At the r²SCAN level, an Rh atom dissolved interstitially in amorphous LaAlO$_3$ (charge 0, mean over cells) (remark: a learned potential made the glass) shows a Bader charge of Rh at the transition state of migration of 0.03 e, a N↑ − N↓ at the saddle point of migration of 1 μB, a d$_{NN}$(Rh) at the migration transition state of 2.12 Å and a host strain energy at the saddle point of the hop of 1.12 eV.
At the r²SCAN level, an In atom (bonded to 6 O; to 5 O without the defect; 3.54 Å from the defect) at interstitial H (charge +1; as a hydroxyl; nearest metals Zn at 2.5 Å, In at 2.6 Å, In at 2.6 Å, In at 3.3 Å and Zn at 3.4 Å) in amorphous multicomponent oxide with In, Ga and Zn cations in a mole ratio of 4:1:1 (remark: not checked against measurements; a learned potential made the glass; without the cell's charged background, about 0.2 eV higher per unit of positive charge; with the core hole its sign may differ) shows an In 1s BE shift (initial state only) vs. mean In BE of the defect-free film of 0.04 eV and a defect-induced initial-state shift in the In 1s binding energy of the same atom of -0.07 eV.
According to GGA-PBEsol, ZrO$_2$:Sn (Pca2₁, Sn on 6.25% of cation sites) (clamped to the polar phase's (001) plane at -2% biaxial strain, in its own lowest orientation, one quasi-random Zr30Sn2O64 cell) (remark: not checked against measurements) has a theoretical E$_{gap}$ (counting any defect levels) of 3.57 eV.
At the LAK on r²SCAN geometries level, an In atom (bonded to 5 O; 3.04 Å from the defect) at interstitial H (charge +1; as a hydroxyl; nearest metals Zn at 2.3 Å, In at 2.6 Å, In at 2.6 Å, In at 2.6 Å and In at 3.0 Å) in amorphous In-Ga-Zn oxide (In:Ga:Zn = 3:1:1) (remark: such values missed their lab check, which had only other elements; a learned potential made the glass; the structure isn't a minimum in HSE06; includes a lasting rearrangement of the glass) shows a ¹¹⁵In quadrupolar coupling constant C_Q of -214 MHz.
According to r²SCAN+rVV10, the reaction GeH3SiH3(g) + H* → GeH3* + SiH4(g) (exchange with a surface group; the two bonds swap partners) at a surface Sn atom next to Ge on hydrogen-terminated Ge(001)-2×1 surface (2.56 nm² cell) (remark: the path's product lies well above the lowest) has a ZPE correction to the reaction energy, separated reactants → separated products of -0.06 eV.
At the r²SCAN ΔSCF on r²SCAN+rVV10 geometries level, a C atom (in a molecule with no bond to the surface; bonded to 2 H, O and C; one of 3 alike) of intact adsorbed Sb(OEt)3 on hydroxylated α-cristobalite SiO$_2$(101) (single silanols, 4.9 OH/nm²) (coverage 0.61 per nm²) (remark: not checked against measurements) shows an initial-state part of the C 1s shift (relative to C bonded to 2 H, O and C in gaseous Sb(OEt)3) of 0.60 eV.
At the GGA-PBEsol level, H_1 on Al(110) (remark: not checked against measurements) shows an energy of adsorption from the free atom (negative for stable adsorption) of -2.403 eV.
According to HSE06, a vacancy of N next to interstitial H in BN (F-43m) (charge +1, spin 1/2, about C3v symmetry, nucleus: B with 3 N at 1.49 to 1.51 Å, 1.98 Å from the atom with the most spin, mean of 3 alike) has a ¹¹B quadrupolar coupling constant C$_Q$ of 2.87 MHz, an asymmetry of the EFG tensor of 0.08, a site spin magnetisation (Voronoi-cell integration) of 0.155 electrons, a PAW-sphere s spin population of the atom of 0.012 electrons and a PAW-sphere p spin population of the atom of 0.085 electrons.
According to DD-r²SCAN, a nearest-neighbor O$_\text{i}$–N$_\text{i}$ pair in silicon (net spin 1 μB at charge 0 and 0 μB at charge -1) (remark: one charge is never the lowest (negative U)) has a (0/−1) charge transition level above the VBM of 1.03 eV and a (0/−1) charge transition level below the CBM of 0.12 eV.
According to r²SCAN-D4//ωB97X-D3(BJ), the gas-phase insertion Pt(CH3)3Cp + SiCl2 → Pt(SiCl2CH3)(CH3)2Cp (remark: the same calculation in ωB97M-V missed its lab check on transition metals' reaction enthalpies) has an enthalpy change of the reaction at 298 K of -306.4 kJ/mol.
According to HSE06, a Ge dangling bond (backed by two Ge and one Si) with added SH near the interface of SiO2 on relaxed Si0.25Ge0.75(001) (0.5 Å into the Si0.25Ge0.75 from interface 2) (remark: one site in one model; the site was built around H, so may be tight; a lower structure may be missing; its depth differs with its charge; not checked against measurements) has a passivation reaction energy (negative if exothermic) exchanging atoms with orthorhombic S8 and H2 molecules (Fermi level at mid-gap of Si0.25Ge0.75) of -0.61 eV and a passivation energy ΔE$_{pass}$ with H$_2$S as precursor and 1/2 H$_2$ as by-product (negative = exothermic), E$_F$ at midgap of Si$_{0.25}$Ge$_{0.75}$ of -0.18 eV.
At the BEEF-vdW on rev-vdW-DF2 geometries level, an ordered monolayer of the sulfonic acid C12H26O3S (R-SO3H → RSO3* + H*, R = dodecyl, H* on a surface anion) on bare rutile GeO$_2$(110) (4.2 molecules per nm², 3 per cell) (remark: this kind of calculation missed its lab check; sensitive to the slab's thickness; such changes were mostly too negative; not every molecule is bonded to the surface) shows a surface-dipole contribution to the work function change on coating (vacuum-level step, no band bending) of -1.08 eV.
At the PBEsol on r²SCAN+rVV10 geometries level, the TiN/o-Hf$_{0.5}$Zr$_{0.5}$O$_2$/TiN stack in short circuit ((001)-oriented Pca2_1 film, Ti-terminated (111) electrodes) (8 cation planes thick, ordered alloy, rock-salt TiN strained to fit the film, abrupt single-domain model, polarization counted from cubic fluorite, with 1/2 O removed and 1/2 F added for each outermost cation at its top interface) (remark: not checked against measurements) shows a ΔΦ$_{Bn}$ (mean of top and bottom interfaces, up minus down polarization) of 0.15 eV and a ΔE (P$_{up}$ state minus P$_{down}$ state) of -0.10 J m⁻².
At the r²SCAN with a full core hole level, an O atom (neighbours Ga at 1.86 Å (which has 4 O), In at 2.09 Å (5 O), In at 2.21 Å (6 O)) in low-density amorphous structure of InGaZnO$_4$ at 4.75 grams per cubic centimetre (defect-free, quenched sample 8, 1 eV broadening, energy scale calibrated to ZnO's measured peak) (remark: not checked against measurements; a learned potential made the glass) shows a maximum cross-section σ$_{max}$ of the 1st of 2 O K-edge absorption peaks of 0.86 Mb and an O K-edge XAS peak cross-section (peak 2 of 2) of 0.93 Mb.
According to r²SCAN+rVV10, AlN(0001), with OH on three in four of the top Al atoms and H2O on the rest, after adsorbing 4.0 HCl per nm² (1.00 nm² cell) (remark: a rebuilt layer, which a real surface needn't reach; the polar slab has an unscreened field; the starting surface has a lower form) has an E$_{HOMO}$ of the slab's top half (vs. vacuum level) of -6.99 eV and a CBM of the slab's upper half vs. vacuum of -2.49 eV.
According to harmonic transition-state theory on RPBE//rev-vdW-DF2, the reaction Rh(EtCp)(cod)* + O* → Rh(cod)* + cyclo[C(CH2CH3)CH(O)CHCHCH]* on Rh(100) (cod: 1,5-cyclooctadiene) (remark: only an estimate, as no saddle converged) has a log10 of the reverse rate constant in s⁻¹ at 300 °C, per site at unit coverages of -1.6.
According to PBEsol on r²SCAN geometries, solute Os atoms in tantalum nitride (P$\bar{6}$m2, no. 187) (rich limits set by the pure elements or spontaneous vacancies, ignoring other compounds) (remark: not checked against measurements) has a Q$_{int}$ (equilibrium, Ta-rich, from the most stable site) of 9.95 eV and a Q$_{int}$ (equilibrium, N-rich, from the most stable site) of 12.61 eV.
According to r²SCAN, vacancy-mediated Sc diffusion in ruthenium monosilicide (Pm$\bar{3}$m, no. 221) (on Si's site, paired with a vacancy of Si) has a q$_{Bader}$(Sc) at the transition state of 1.45 e, a transition-state scandium magnetic moment of 0 μB, a relaxation volume at the saddle point of 5.1 Å^3 and a shortest Sc-Ru interatomic distance at the saddle point of 2.39 Å.
According to rev-vdW-DF2, an antiparallel bilayer of Bi2SeTe2 in AbCaB CbAcB stacking (sites lettered from the bottom, anions in capitals) (remark: not checked against measurements) has an E$_v$ vs. top-surface vacuum level of -5.321 eV and a vacuum-aligned CBM (top-side vacuum reference) of -4.745 eV.
At the r²SCAN+rVV10 level, the band of the Hf-O stretch of O bonded to Hf and Mo (mixed with the antisymmetric Hf-O stretch of O bonded to three Hf and Mo; Mo-O stretch of O bonded to three Hf and Mo; one mode per cell) at the reacting site before the step O-H* + O-MoO2Cl* → (O)2MoO2* + HCl (earlier: MoO2Cl2 binds at O-H and loses Cl as HCl) on hydroxylated monoclinic HfO$_2$($\bar{1}$11) with terminal and bridging OH densities of 2.3 and 2.3 nm⁻² respectively (1.3 nm² cell) (remark: such values missed their lab check in r2SCAN+rVV10; other bonds also changed, which the equation doesn't show) shows a ν̃_harm of 509 cm⁻¹ and a ν̃_harm with H replaced by ²H of 511 cm⁻¹.
At the TASK on r²SCAN geometries level, Zn$_2$SnO$_4$ (P$_{4122}$) doped with Ga on 3.12% of the Zn sites (7.7×10²⁰ cm⁻³) (periodic array of neutral dopants, site beside 6 O, at the undoped r2SCAN lattice, site symmetry 2, no spin-orbit coupling) (remark: not checked against measurements; another form is close in energy, and other methods may prefer it) shows a doped-to-undoped band velocity ratio at the Fermi surface, corrected for supercell band folding of 1, a Fermi-surface spectral weight of the unfolded band of 99 %, a site-projected band weight on Ga (Fermi surface) of 1.2 % and a fraction of the band on the replaced host atom prior to doping, at the Fermi surface of 0.5 %.
According to RPBE//rev-vdW-DF2, the reaction HCOOH* → COOH* + H* on Ir(211) precovered with 9.1 CO per nm² (1.09 nm² cell) (remark: not checked against measurements) has a surface reaction energy ΔE, each adsorbate in its own cell of -0.15 eV.
According to r²SCAN, Pd$_\text{i}$ in hexagonal lanthanum oxide (P$\bar{3}$m1, no. 164) (in the lowest form on its migration path) (remark: a rival form or path lies close; not checked against measurements) has a relaxation volume ΔV$_{rel}$ of the +2 charge state, Fermi energy at the valence band edge of 21.7 Å^3 and a relaxation volume ΔV$_{rel}$ of the +2 charge state, Fermi energy at the conduction band edge of 22.3 Å^3.
At the r²SCAN+rVV10//rev-vdW-DF2 level, the reaction Co(acac)2* → Co(CH3C(O)CHC(CH2)O)(acac)* + H* on Si-terminated CoSi2(111) precovered with 16.1 Si per nm² (1.49 nm² cell, acac: acetylacetonate) (remark: the same calculation in rev-vdW-DF2 missed its lab check on clean surfaces' barriers; may be bound too weakly, as this method favours another spin) shows an energy barrier for the surface reaction from the adsorbed initial state of 1.02 eV, an energy of the activated complex relative to the reactant in the gas phase of -0.89 eV and a change in apparent activation energy relative to the clean surface, both measured from the gas phase of 0.60 eV.
According to TASK, aluminum vacancy near the interface of (0001)-oriented Al$_{0.25}$Ga$_{0.75}$N with Al$_2$O$_3$ (4.1 Å into the Al0.25Ga0.75N from interface 2, the N face, (000-1), of Al0.25Ga0.75N against Al2O3, at a site bonded to 4 N) (remark: one site in one model; the defect moves or rebonds away from this site; a broken-symmetry spin state; the same calculation in HSE06 missed its lab check) has a spacing of the (q/q−1) and (q+1/q) charge transition levels, U_eff = ε(q/q−1) − ε(q+1/q), at q = +2 of -0.51 eV and a spacing of the (q/q−1) and (q+1/q) charge transition levels, U_eff = ε(q/q−1) − ε(q+1/q), at q = +1 of 0.18 eV.
At the HISS level, a nearest-neighbor V$_\text{Si}$–B$_\text{C}$ pair in 4H-silicon carbide (P6$_3$mc, no. 186) (on the hexagonal site of Si and the quasi-cubic site of C, net spin 2 μB at charge -1 and 1 μB at charge -2) (remark: the same atoms are lower as another defect; from an extrapolated curve; such barriers missed their lab check, and real ones can be far lower) shows an electron capture barrier E$_b$ (classical, CCD, initial charge state q = -1) of 0.14 eV.
At the r²SCAN level, indium at the Σ9 (114)[1$\bar{1}$0] symmetric tilt grain boundary in fcc copper (substituting for Cu on the boundary plane, one solute atom per 1.08 nm²) (remark: this method missed its lab check) shows a segregation energy ΔE$_{seg}$ from a bulk Cu substitutional site (negative if bound) of -0.04 eV.
At the B3LYP-D4/C-PCM level, the aqueous Ge(SiH$_3$)(OH)F-SiH$_3$ + HF reaction (Ge–Si cleavage, SiGe cluster model) (3 further explicit waters, etchant at 1 mol/L, associative path) (remark: this method missed its lab check; ωB97M-V's barriers for Ge and SiGe are far above those from measured etch rates) shows an increase in Gibbs energy at 25 °C across the pair of points setting the barrier in ωB97M-V of 174.5 kJ/mol.
According to HSE06, V_P near the interface of a HfO$_2$ layer on the In-terminated InP(001) surface (4.9 Å into the InP from interface 2, the lower cation-terminated (001) face of InP against HfO2, at a site bonded to 4 In) (remark: one site in one model; one charge is only metastable; this method missed its lab check) has a vertical trap level above E$_V$ of InP, charge state -1 → -2 of 1.89 eV, a lattice relaxation energy following the vertical -1 → -2 transition of 0.23 eV, a vertical trap level above E$_V$ of InP, charge state -2 → -1 of 1.44 eV, a lattice relaxation energy following the vertical -2 → -1 transition of 0.22 eV and a ΔQ = (Σ m$_i$ ΔR_i²)^½ between charge states -1 and -2 of 4.0 amu^½ Å.
According to r²SCAN on HSE06 geometries, B on Si's site next to N on O's site in HfSiO4 (I41/amd) (charge -1, spin 1/2, about Cs symmetry, nucleus: Hf with 7 O at 2.12 to 2.30 Å and 1 N at 2.18 Å, 2.18 Å from the atom with the most spin) has a site spin magnetisation (Voronoi-cell integration) of 0.002 electrons.
At the r²SCAN level, an O atom (bonded to 2 In and 1 Ga; to 1 In and 2 Ga without the defect; 2.41 Å from the defect) at an O vacancy (charge +2; the missing O was bonded to 1 In and 2 Ga; nearest metals Ga at 2.4 Å, Ga at 2.6 Å, In at 2.6 Å, In at 3.0 Å and Ga at 3.1 Å) in indium gallium oxide (amorphous, 1 In per 5 Ga) (remark: such values missed their lab check; a learned potential made the glass; includes a lasting rearrangement of the glass) shows a ¹⁷O quadrupolar coupling constant C_Q of 4.95 MHz and an asymmetry η$_Q$ of the quadrupole coupling tensor of 0.12.
At the PBEsol on r²SCAN geometries level, Mn$_\text{Mo}$ in molybdenum monocarbide (P$\bar{6}$m2, no. 187) (remark: not checked against measurements) shows a solution energy of Mn relative to bulk Mn and bulk Mo of 0.93 eV.